Computed values

BaAuTeF (P4/nmm) | DD-r²SCANH with spin-orbit coupling | smallest vertical gap relative to the band gap Eg, both from DD-r2SCANH 0.00 eV
BaV2P2 (I4/mmm) | PBEsol | calculated energy band gap 0.00 eV
NaFeGe (P4/nmm) | r²SCAN | formation enthalpy -0.03 eV/atom
antiferroelectric sodium cyanide (Pmmn) | HSE06 | calculated energy band gap 6.85 eV
Sr2CoNbO6 (Fm-3m) | r²SCAN | D_calc 6.01 g/cm³ | energy above the lowest-energy combination of other phases -18 meV/atom | atomisation energy per atom 5.94 eV/atom
LiMn2O4 (I41/amd) | r²SCAN | largest atomic magnetic moment 2.83 μ_B | saturation magnetisation μ_0M_s 0.00 T | modulus of the electron spin polarization P(EF) 0.0 % | energy of the lowest non-ferromagnetic order relative to the ferromagnetic state -42 meV per magnetic atom
NaMnF4 (P21/c) | r²SCAN | net magnetic moment μ 0.00 Bohr magnetons per atom
SiBr2F2 (Fdd2) | rev-vdW-DF2 | net magnetic moment μ 0.00 Bohr magnetons per atom